Within DFT-r2SCAN, La2Mg3Pd2 [C2/m, No. 12] (remark: metallic, and in good metals electrons carry most of the heat) is found to have a Pugh ratio (K/G) of 2.50, a longitudinal wave velocity of 4.02 km/s, a shear wave velocity of 2.05 km/s, an average speed of sound of 2.30 km/s, a Debye temperature of 238 K and a minimum lattice contribution to the thermal conductivity of 0.55 W/(m K).

Pd2Zn [P-3m1, No. 164] was studied in DFT-r2SCAN, where its interband contribution to ε_2 at 0.5 eV equals 36, its interband contribution to ε_2 at 0.75 eV equals 54, its interband contribution to ε_2 at 1 eV equals 51, its interband contribution to ε_2 at 1.25 eV equals 39, its interband contribution to ε_2 at 1.5 eV equals 25 and its interband contribution to ε_2 at 2 eV equals 17.

FeNi2 [Cmcm, No. 63] was studied in DFT-r2SCAN, where its plasma frequency ω_p equals 6.40 eV, its rms band velocity at the Fermi level equals 5.48 ×10⁵ m/s, its ρλ equals 9.24 ×10⁻¹⁶ Ω m², its smallest principal plasma frequency equals 6.30 eV, its Drude plasma energy (maximum over directions) equals 6.55 eV and its ρ × λ (best axis) equals 8.07 ×10⁻¹⁶ Ω m².

Within DFT-r2SCAN, Rb2Ce(BO3)2 [R-3m, No. 166] is found to have a distance to the convex hull of 19 meV atom⁻¹, a cohesive energy of 5.94 eV atom⁻¹ and a mass per unit volume of 4.30 g/cm3.

BaAgO2 [Cmcm, No. 63] was studied in DFT-HSE06, where its calculated band-gap energy equals 0.00 eV.

MgRuSi [P4/nmm] was studied in DFT-r2SCAN, where its worst-axis resistivity scaling figure of merit ρ_0 × λ equals 45.0 ×10⁻¹⁶ Ω m².

ScTiSe3 [C2/m, No. 12] was studied in DFT-r2SCAN, where its magnetization M equals 0.00 μ_B/atom.

Within DFT-HSE06, Hg2ZnO3 [Cmc21] is found to have a calculated band-gap energy of 0.05 eV.

Within DFT-r2SCAN, HfZrMo [I4mm, No. 107] is found to have a formation enthalpy of 0.02 eV atom⁻¹.

Within DFT-HSE06, BaCuH3 [Cmc21, No. 36] is found to have a calculated E_g^dir of 2.44 eV and a calculated band gap in the presence of spin-orbit coupling of 2.44 eV.

TiGeAs [P4/nmm, No. 129] was studied in DFT-r2SCAN, where its formation enthalpy equals -0.58 eV atom⁻¹.

Mg3Ni2Ir3B [P-62m, No. 189] was studied in DFT-r2SCAN, where its interband contribution to ε_2 at 3 eV equals 12 and its interband contribution to ε_2 at 5 eV equals 8.4.

Na5MoO4N [Cmcm, No. 63] was studied in DFT-r2SCAN, where its per-atom electron population of the occupied Mo(4d) states equals 3.6, its occupied Mo 4d band center relative to the valence band maximum equals -3.45 eV, its per-atom electron population of the occupied O(2p) states equals 5.1, its occupied O 2p band center relative to the valence band maximum equals -1.69 eV, its per-atom electron population of the occupied N(2p) states equals 4.1 and its occupied N 2p band center relative to the valence band maximum equals -1.24 eV.

Within DFT-r2SCAN, CaPd5Sb3 [Cmcm, No. 63] is found to have a mean Bader charge on calcium atoms of 1.47 e, a mean Bader charge on palladium atoms of -0.38 e and a mean Bader charge on antimony atoms of 0.14 e.

Within r²SCAN shifted to the HSE06 gap, PtGeAs [Pbca] is found to have a refractive index in the long-wavelength limit of 5.23, a clamped-ion dielectric permittivity ε(∞) of 27.4, a 589 nm refractive index of 4.42, an optical birefringence (λ → ∞) of 0.495, an optical anisotropy Δn (589 nm) of 0.164 and a photon energy at which the direct absorption coefficient reaches 1 μm⁻¹ of 0.86 eV.

Within DFT-r2SCAN, Ba2AgGe3 [Fmmm, No. 69] is found to have a formation enthalpy of -0.62 eV atom⁻¹.

Mg2RuAl3 [P63/mmc, No. 194] was studied in DFT-r2SCAN, where its avg. Bader vol. (Mg) equals 6.3 Å3, its avg. Bader vol. (Ru) equals 40.1 Å3 and its avg. Bader vol. (Al) equals 15.9 Å3.

Ag3ZrCl7 [Cm] was studied in r²SCAN+rVV10 shifted to the HSE06 gap, where its photon energy at which the direct absorption coefficient reaches 1 μm⁻¹ equals 3.74 eV, its calculated energy difference ΔE (absorption onset minus band gap) equals 0.24 eV, its photon energy at which the direct absorption coefficient reaches 10 μm⁻¹ equals 4.12 eV, its α_direct at λ = 589 nm equals 0.00 per μm and its η_max of an ideal 0.5 μm thick solar cell (direct transitions only) equals 0.8 %.

NbCoAl5 [P4/mmm, No. 123] was studied in DFT-r2SCAN, where its real dielectric function ε_1(633 nm) equals 1.9 and its imaginary permittivity ε″ at 633 nm equals 17.

Ca4Mn2Al2O11 [Fmmm, No. 69] was studied in r²SCAN+U, where its ΔE to next VB (same spin) equals 0.64 eV.

Within DFT-r2SCAN, ordered Ba0.5Sr0.5InGe [P-3m1, No. 164] is found to have an avg. Bader vol. (Ba) of 30.7 Å3, an avg. Bader vol. (Sr) of 20.9 Å3, an avg. Bader vol. (In) of 31.2 Å3 and an avg. Bader vol. (Ge) of 33.5 Å3.

RbW3Cl9 [P-3, No. 147] was studied in r²SCAN+U, where its NN W–Cl separation equals 2.42 Å and its NN Rb–Cl separation equals 3.42 Å.

Within DFT-r2SCAN, ScMg2Pd [F-43m] is found to have a bare Drude plasma energy of 4.31 eV, a lowest plasmon excitation energy of 12.31 eV, a solar absorptance α_s (opaque) of 42 %, a visible light transmission (VLT) through a 10 nm film of 35 % and an average interband ε₂ between 800 and 2500 nm of 31.

CdI2Cl8 [C2/c, No. 15] was studied in r²SCAN+rVV10, where its NN I–Cl separation equals 2.40 Å and its NN Cd–Cl separation equals 2.54 Å.

Within DFT-r2SCAN, Cs2NaSc3F12 [R-3m, No. 166] is found to have an average electron effective mass of 5.20 m₀.

Within DFT-r2SCAN, Na2MnCr2Se6 [C2/m, No. 12] is found to have an electron effective mass m_e* at 7° to [101] of 0.76 m₀, a [10−1]-direction electron mass of 1.3 m₀ and a b-axis electron effective mass of 1.6 m₀.

Within DFT-r2SCAN, Dy3Au3Sb4 [I-43d] (remark: 4f levels left out) is found to have a pressure coefficient of the band gap dE_g/dP of -2.8 meV/GPa, a calculated volume deformation potential of the band gap a_V of 0.25 eV, a calculated V(∂E_g^dir/∂V) of -1.29 eV and a bulk modulus B of 88.6 GPa.

Within DFT-r2SCAN, Zn6GaAl [P4/mmm] (remark: elastically unstable) is found to have a mass per unit volume of 6.78 g/cm3.

LiSr2TcH6 [P-3m1, No. 164] was studied in DFT-r2SCAN, where its lithium electric field gradient (V_zz) equals -0.32 ×10²¹ V/m², its EFG asymmetry (Li) equals 0.00, its magnitude of the Li quadrupole coupling constant equals 0.305 MHz, its Li NQR frequency ν_NQR (highest line) equals 0.153 MHz, its strontium electric field gradient (V_zz) equals 9.45 ×10²¹ V/m² and its EFG asymmetry (Sr) equals 0.00.

YIrZn11 [C2/m] was studied in DFT-r2SCAN, where its interband contribution to ε_2 at 0.5 eV equals 116, its interband contribution to ε_2 at 0.75 eV equals 61, its interband contribution to ε_2 at 1 eV equals 50, its interband contribution to ε_2 at 1.25 eV equals 39, its interband contribution to ε_2 at 1.5 eV equals 30 and its interband contribution to ε_2 at 2 eV equals 17.

Within DFT-r2SCAN, Ag3Sc3HfTe8 [R-3m, No. 166] is found to have a non-SOC r2SCAN band gap of 0.35 eV.

Within DFT-r2SCAN, SrAg5Sn7 [Imm2, No. 44] is found to have an atomic volume of 24.0 A^3/atom.